{"formula": "dissociation of adsorbed CCHCHCHCCHC into adsorbed CCHCCHCHCC and H on Ru(101̄1)", "xc": "harmonic transition-state theory on optB88-vdW//rev-vdW-DF2", "remark": "the same calculation in rev-vdW-DF2 missed its lab check on barriers", "log10 of the forward rate constant in s⁻¹ at 200 °C": 4.7, "log10 of the forward rate constant in s⁻¹ at 300 °C": 6.2, "log10 of the forward rate constant in s⁻¹ at 400 °C": 7.3, "log10 of the reverse reaction rate per site in s⁻¹ at unit coverages and 300 °C": 6.1}
{"formula": "the reaction SiBr3I* → SiBr3* + I* on Si-terminated ZrSi2(021) (axes c < a < b)", "xc": "harmonic transition-state theory on optB88-vdW//rev-vdW-DF2", "remark": "the same calculation in rev-vdW-DF2 missed its lab check on barriers; the saddle is mainly another motion than the bond's breaking", "log10 of the forward rate constant in s⁻¹ at 200 °C": 11.5, "log10 of the forward rate constant in s⁻¹ at 300 °C": 11.7, "log10 of the forward rate constant in s⁻¹ at 400 °C": 11.8, "log10 of the reverse reaction rate per site in s⁻¹ at unit coverages and 300 °C": -3.4, "log10 of the fraction of gas-phase collisions with the surface that lead to reaction at 300 °C": 0.0}
{"formula": "Al(N(CH₃)₂)(ads) → Al(ads) + N(CH₃)₂(ads) on Mo(321)", "xc": "harmonic transition-state theory on RPBE//rev-vdW-DF2", "log10 of the forward rate constant in s⁻¹ at 200 °C": 8.2, "log10 of the forward rate constant in s⁻¹ at 300 °C": 9.1, "log10 of the forward rate constant in s⁻¹ at 400 °C": 9.7, "log10 of the reverse reaction rate per site in s⁻¹ at unit coverages and 300 °C": 4.8}
{"formula": "step NH₃* + Br* → NH₂* + HBr* on Al₃Ti(110) with Al termination", "xc": "harmonic transition-state theory on RPBE//rev-vdW-DF2", "remark": "a lower path, on which other bonds change too, may exist; a lower minimum lies just before the saddle", "log10 k_fwd (s⁻¹ per site, unit coverages) at 200 °C": -2.4, "log10 k_fwd (s⁻¹ per site, unit coverages) at 300 °C": 0.1, "log10 k_fwd (s⁻¹ per site, unit coverages) at 400 °C": 1.8}
{"formula": "the reaction MoO(OH)Br2* → MoOBr2* + OH* on Si-terminated tetragonal MoSi2(112)", "xc": "harmonic transition-state theory on optB88-vdW//rev-vdW-DF2", "remark": "the same calculation in rev-vdW-DF2 missed its lab check on barriers; the surface itself rearranges", "log10 of the forward rate constant in s⁻¹ at 200 °C": 11.6, "log10 of the forward rate constant in s⁻¹ at 300 °C": 11.8, "log10 of the forward rate constant in s⁻¹ at 400 °C": 12.0, "log10 of the reverse reaction rate per site in s⁻¹ at unit coverages and 300 °C": 5.3}
{"formula": "CH₃N(CH₃)CH₂C(CH₂)O* + O* → CH₃N(CH₂)CH₂C(CH₂)O* + OH* on Cu(111)", "xc": "harmonic transition-state theory on optB88-vdW//rev-vdW-DF2", "remark": "the same calculation in rev-vdW-DF2 missed its lab check on barriers", "log10 k_fwd (s⁻¹ per site, unit coverages) at 200 °C": 1.6, "log10 k_fwd (s⁻¹ per site, unit coverages) at 300 °C": 3.5, "log10 k_fwd (s⁻¹ per site, unit coverages) at 400 °C": 4.9, "log10 of the reverse reaction rate per site in s⁻¹ at unit coverages and 300 °C": 5.3}
{"formula": "cyclo[CCCH₂CH₂CHCHCH₂CH]* + * → cyclo[CCCH₂CHCHCHCH₂CH]* + H* over Rh(211)", "xc": "harmonic transition-state theory on r2SCAN+rVV10//rev-vdW-DF2", "remark": "the same calculation in rev-vdW-DF2 missed its lab check on barriers; the slab's lower magnetic state isn't used", "log10 of the forward rate constant in s⁻¹ at 200 °C": 6.7, "log10 of the forward rate constant in s⁻¹ at 300 °C": 7.8, "log10 of the forward rate constant in s⁻¹ at 400 °C": 8.6, "log10 of the reverse reaction rate per site in s⁻¹ at unit coverages and 300 °C": 5.7}
{"formula": "loss of one I atom from adsorbed Al(CH₂CHCH₂)I₂ to the Al/Ni-terminated NiAl(110) surface, leaving Al(CH₂CHCH₂)I* and I*", "xc": "harmonic transition-state theory on optB88-vdW//rev-vdW-DF2", "remark": "the same calculation in rev-vdW-DF2 missed its lab check on barriers; a bond is so stretched that an adsorbate may be little more than its pieces", "log10 of the forward rate constant in s⁻¹ at 200 °C": 10.8, "log10 of the forward rate constant in s⁻¹ at 300 °C": 11.0, "log10 of the forward rate constant in s⁻¹ at 400 °C": 11.2}